Simulation summary

O4TiZr (Cmmm), -1.6% biaxial strain in the (100) plane / SevenNet-0+D3(BJ) (machine-learned potential) / volume per atom 11.6 Å³ per atom
Ge3Si (P3m1), +2.4% biaxial strain in the (0001) plane / r2SCAN / average in-plane stress (tensile positive) 4.266 GPa
Hg3S2Se (Cm) / MACE-MPA-0 (machine-learned potential) / incompressibility 44 GPa
AlN (Fm-3m), -1.5% biaxial strain in the (110) plane / MEAM (force field) / wavenumber of the lowest-lying optical phonon at the Brillouin zone centre (negative if imaginary) 453.0 1/cm
CeLaCo2Si2 (P4mm), +0.5% biaxial strain in the (001) plane / PBEsol / unit-cell parameter a 4.003 Å / unit cell dimension c 6.870 Å / ρ_calc 6.835 g/cm³ / mean nearest-neighbor separation 2.527 Å / distance from cobalt to the closest atom in its first coordination shell 2.302 Å / largest Co–ligand distance in the first coordination shell 2.330 Å
TaNbCo6 (P4/mmm), +1.6% uniaxial strain along [001] / PW91 / average DOS within approximately ±0.2 eV of the Fermi level 1.074 states/eV per atom
MoReS3Se (P3m1), -0.5% biaxial strain in the (0001) plane / PBE+D3(BJ) / ε⊥ (normal to the (0001) plane) 0.428 %
WReS4 (P-6m2), on the lattice of TiReS4 / PBE / average DOS within approximately ±0.2 eV of the Fermi level 0.503 states/eV per atom
Ge2Hf3 (P4/mbm) / PBEsol / volume per atom 18.4 Å³ per atom
O3PbSb (Pm-3m) / PBEsol / E_f -1.17 eV/atom
AgAuHgSiTe4 (I-4) / LDA / volume per atom 29.7 Å³ per atom
S5Ta2 (Pmm2) / PBE / average DOS within approximately ±0.4 eV of the Fermi level 0.314 states/eV per atom
Br2HNaSn (P4/mmm) / PET-MAD-S 1.6 (machine-learned potential) / volume per atom 27.2 Å³ per atom
SeV (Cmcm) / rSCAN / largest atomic spin magnetic moment 2.380 Bohr magnetons
C6Ta5Ti (P-3m1) / PET-OMAD-S (machine-learned potential) / wavenumber of the lowest-lying optical phonon at the Brillouin zone centre (negative if imaginary) 70.91 1/cm
Ga3O6Sc (R-3), R-3 order with 50% unlike pairs / GFN1-xTB (tight binding) / volume per atom 10.0 Å³ per atom